Computed values

formula, symmetry, functional, C44 [GPa], C55 [GPa], C66 [GPa], C15 [GPa], C25 [GPa], C35 [GPa]
SnSO4, P21/c, r2SCAN meta-GGA, 8.9, 9.8, 15.0, 3.7, 2.8, 6.0